First-principles data

formula & case & method & average nearest-neighbour interatomic distance [Å] & film thickness (nucleus to nucleus) [Å] & closest atom–atom distance [Å] \\
\hline
zinc-blende indium monoarsenide & (110) slab, film thickness 17.2 Å & GGA-PBEsol & 2.625 & 15.61 & 2.609 \\